Computed values

Sc on Au's site in AuAl2 (Fm-3m) was studied in r2SCAN (remark: not checked against measurements), where its dissolution energy of Sc with elemental bulk Sc and Au as reference states equals 3.10 eV. Within r2SCAN, Cl trapped at a vacancy of C in NbC (Fm-3m) (Cl next to 6 Nb and 12 C, including the vacancy's formation, Cl taken from HCl with release of H2, removed C referred to the pure element) (remark: not checked against measurements; the defect's cell may have distorted, which slightly raises its energy) is found to have a solution energy without ZPE correction of 2.86 eV and an E$_{sol}$ (with ZPE) of 2.87 eV. Interstitial In in WN (Pm-3m) was studied in RPBE on r2SCAN geometries (remark: not checked against measurements; it pushes an atom of W off its site), where its E$_{sol}$(In) vs. bulk In equals 4.62 eV. an added W atom in a-Ta$_{3}$N$_{5}$ (charge +3, Fermi level at mid-gap, mean over cells' lowest sites) was studied in DD-PBE0 on r2SCAN geometries (remark: not checked against measurements; a learned potential made the glass; charge or spin leaves the guest in some cells; an electronic state is unsure; the glass settled further in some cells), where its incorporation energy relative to an isolated W atom equals -11.01 eV. Ir replacing C in Ti$_{3}$SiC$_{2}$ (titanium silicocarbide) (P6$_{3}$/mmc) was studied in optB86b-vdW on r2SCAN geometries (remark: not checked against measurements), where its heat of solution of iridium (references: bulk Ir, diamond-phase carbon) equals 5.28 eV. Within r2SCAN on r2SCAN+rVV10 geometries, one CO2 molecule in borosilicate glass with an atomic ratio B:Si = 4:15 (modeled as Si$_{30}$B$_{8}$O$_{72}$) (at one cell's lowest site, centred 2.96 Å from the nearest atom of the undisturbed glass, closest contact O to B 2.79 Å) (remark: not checked against measurements; the glass is a bond-switching model) is found to have a ΔE$_{sol}$ (free gas → dissolved state, negative if exothermic) of -0.22 eV. Si replacing Pt in PtAl$_{2}$ (platinum dialuminide) (Fm$\bar{3}$m) was studied in RPBE on r2SCAN geometries (remark: not checked against measurements), where its dissolution energy of Si with elemental bulk Si and Pt as reference states equals 1.98 eV. Within r2SCAN, Rh replacing Hf in HfB$_{2}$ (hafnium diboride) (P6/mmm) (rich limits set by the pure elements or spontaneous vacancies, ignoring other compounds) (remark: not checked against measurements; may not be converged with the cell's size) is found to have a dissolution energy of Rh from bulk Rh (Hf-rich) of 4.87 eV and a dissolution energy of Rh from bulk Rh (B-rich) of 1.66 eV. Co replacing Si in IrSi (iridium monosilicide) (Pnma) was studied in RPBE on r2SCAN geometries (remark: not checked against measurements), where its dissolution energy of Co with elemental bulk Co and Si as reference states equals 2.78 eV. Ti replacing Al in ScAl (Pm$\bar{3}$m) (rich limits set by the pure elements or spontaneous vacancies, ignoring other compounds) was studied in RPBE on r2SCAN geometries (remark: not checked against measurements), where its dissolution energy of Ti from bulk Ti (Sc-rich) equals -0.48 eV and its dissolution energy of Ti from bulk Ti (Al-rich) equals 0.39 eV. Within PBE0-D3(BJ) on r2SCAN+rVV10 geometries, one triplet O2 molecule in MgSiO$_{3}$ with an amorphous structure (at one cell's lowest site, centred 2.44 Å from the nearest atom of the undisturbed glass, closest contact O to Mg 2.62 Å) (remark: not checked against measurements; a learned potential made the glass; bonds of the glass change; the search can miss sites where the gas takes an electron or reacts) is found to have a ΔE$_{sol}$ (free gas → dissolved state, negative if exothermic) of 0.08 eV. The Zn interstitial in Ti$_{2}$N (dititanium nitride) (P4$_{2}$/mnm) was studied in RPBE on r2SCAN geometries (remark: not checked against measurements), where its E$_{sol}$(Zn) vs. bulk Zn equals 3.92 eV. Within optB86b-vdW on r2SCAN geometries, Ti replacing Ir in IrAl (Pm$\bar{3}$m) (remark: not checked against measurements) is found to have a dissolution energy of Ti with elemental bulk Ti and Ir as reference states of 1.41 eV. an added La atom in a-MgSiO$_{3}$ (charge +1, Fermi level at mid-gap, mean over cells' lowest sites) was studied in HSE06 on r2SCAN geometries (remark: not checked against measurements; a learned potential made the glass), where its incorporation energy relative to an isolated La atom equals -6.23 eV. an added Sn atom in a-Ta$_{39}$Al$_{14}$N$_{47}$ (relaxed from the largest voids, mean over sites) was studied in r2SCAN (remark: not checked against measurements; a learned potential made the glass), where its solution energy with bulk tin as the reference state equals 2.64 eV. Within r2SCAN, the Mn interstitial in MoC (molybdenum monocarbide) (P$\bar{6}$m2) (remark: not checked against measurements) is found to have an E$_{sol}$(Mn) vs. bulk Mn of 6.10 eV. The bound Ar–vacancy pair, with the vacancy on the Ti site, in Ti$_{5}$Si$_{3}$ (pentatitanium trisilicide) (P6$_{3}$/mcm) (the lowest of the inequivalent Ti sites, Ar next to 5 Ti and 3 Si, including the vacancy's formation, Ar taken from Ar gas, removed Ti referred to the pure element) was studied in RPBE on rescaled r2SCAN geometries (remark: not checked against measurements), where its solution energy without ZPE correction equals 7.06 eV and its ZPE-corrected solution energy (ZPE from r2SCAN) equals 7.09 eV. Within optB86b-vdW on r2SCAN geometries, Na replacing vanadium in V$_{2}$AlC (vanadium aluminium carbide) (P6$_{3}$/mmc) (remark: not checked against measurements) is found to have a dissolution energy of Na with elemental bulk Na and V as reference states of 4.06 eV. Within RPBE on r2SCAN geometries, Re replacing Al in CuAl$_{2}$ (copper dialuminide) (I4/mcm) (remark: not checked against measurements) is found to have a dissolution energy of Re with elemental bulk Re and Al as reference states of 1.18 eV. an extra Mn atom in amorphous HfO2 (charge +2, Fermi level at mid-gap, mean over cells' lowest sites) was studied in HSE06 on r2SCAN geometries (remark: not checked against measurements; a learned potential made the glass; the glass settled further in some cells), where its incorporation energy relative to an isolated Mn atom equals -3.92 eV. Within PBEsol on rescaled r2SCAN geometries, the bound S–vacancy pair, with the vacancy on the Rh site, in RhAl (rhodium aluminide) (Pm$\bar{3}$m) (S next to 8 Al and 5 Rh, including the vacancy's formation, S taken from S2 gas, removed Rh referred to the pure element) (remark: not checked against measurements) is found to have a solution energy without ZPE correction of 2.70 eV and a ZPE-corrected solution energy (ZPE from r2SCAN) of 2.71 eV. Au replacing C in Mo$_{2}$C (molybdenum hemicarbide) (Pbcn) was studied in r2SCAN (remark: not checked against measurements), where its heat of solution of gold (references: bulk Au, diamond-phase carbon) equals 6.77 eV. Within r2SCAN, Au replacing Ta in Ta$_{4}$N$_{3}$ (I4/mmm) (vacancy-ordered rock-salt structure, the lowest of the inequivalent sites) (remark: not checked against measurements; the ideal crystal is unstable in this method) is found to have a dissolution energy of Au with elemental bulk Au and Ta as reference states of 3.12 eV. an extra W atom in amorphous HfAl2O5 (charge +5, Fermi level at mid-gap, mean over cells' lowest sites) was studied in DD-PBE0 on r2SCAN geometries (remark: not checked against measurements; a learned potential made the glass), where its incorporation energy relative to an isolated W atom equals -5.67 eV.